conversion of adsorbed CH$_2$C(C)C(CH)CH$_2$ and adsorbed oxygen into adsorbed CH$_2$C(C)C(C)CH$_2$ and adsorbed OH on Ru(10$\bar{1}$5)
functional: rev-vdW-DF2
remark: this method missed its lab check
activation barrier from the separately adsorbed reactants: 1.45 eV

conversion of adsorbed C$_2$H$_4$ and adsorbed oxygen into adsorbed CH$_2$CH and adsorbed OH on Mo(321)
functional: RPBE//rev-vdW-DF2
activation barrier from the separately adsorbed reactants: 1.30 eV